Simulation summary

[DFT (r2SCAN)] 4H-SiC (P63mc), Cl on C's site next to interstitial O, 4H polytype, charge +3, on the C site with 4 Si at 1.88 to 1.90 Å (remark: such values missed their lab check): initial-state C 1s core-level binding-energy shift relative to the perfect crystal (single atom 3.5 Å from the defect center, lower value of the 2 inequivalent sites at that distance) = 0.90 eV, initial-state C 1s core-level binding energy shift relative to the pristine crystal for an atom 3.5 Å from the defect center (higher value of 2 inequivalent site types at that distance) = 1.15 eV, initial-state Si 2p BE shift vs. pristine bulk (one atom, 3.8 Å from defect center) = 0.69 eV, initial-state C 1s BE shift vs. pristine bulk (one atom, 4.1 Å from defect center) = 1.02 eV